Calculated properties

Within r²SCAN, the (H_{i} + H_{i}) complex in A-La2O3 (charge 0, C2h symmetry, local vibrational mode: the 2nd highest of 4, mainly a rattling of the whole H2 molecule) is found to have a mode kinetic energy fraction on the second of the defect's two H atoms of 0.48, a fractional contribution of one of the defect's two hydrogen atoms to the kinetic energy of the mode of 0.48 and a vibration angle from the c-axis for the other defect H atom of 89 deg.

Within r²SCAN, Si on Ga's site next to a vacancy of Ga in wurtzite GaN (P63mc) (charge -2, C1 symmetry, local vibrational mode: the 4th highest of 6 found about its light atoms, in a phonon gap) (remark: the defect has a further local mode, which wasn't calculated) is found to have a modal KE fraction (N neighbour, 1.69 Å from defect Si) of 0.33, a fractional contribution of the defect's silicon atom to the kinetic energy of the mode of 0.22, a modal KE fraction (N neighbour, 1.80 Å from defect Si) of 0.10, a modal KE fraction (N neighbour, 1.79 Å from defect Si) of 0.08, a mode kinetic energy fraction on the larger contributor of 2 nearby Ga atoms of 0.08 and a modal KE fraction (nearby Ga, lower value of 2) of 0.08.

The (C_{P} + V_{P}) complex in cubic InP (F-43m) (charge +2, Cs symmetry, local vibrational mode: the highest of 3, mainly a stretch of In-C) was studied in r²SCAN, where its fractional contribution of the defect's carbon atom to the kinetic energy of the mode equals 0.95, its modal KE fraction (In neighbour, 2.16 Å from defect C) equals 0.03 and its angle of the mode eigenvector to a ⟨100⟩ axis at the defect's carbon atom equals 23 deg.

The (Ga_{Zn} + N_{O}) complex in wurtzite OZn (charge 0, Cs symmetry, local vibrational mode: the 4th highest of 4, mostly of atoms other than the defect's N, in a phonon gap) was studied in r²SCAN, where its fractional contribution to the mode kinetic energy from a Ga neighbour 1.85 Å away from the N of the defect equals 0.26, its fraction of the mode's kinetic energy on a Zn atom 1.94 Å from the defect's N atom (larger fraction of 2 such atoms) equals 0.17, its mode KE fraction on one Zn at 1.94 Å from defect N (lower of 2 values) equals 0.15 and its fractional contribution to the mode kinetic energy from a Zn neighbour 1.95 Å away from the N of the defect equals 0.15.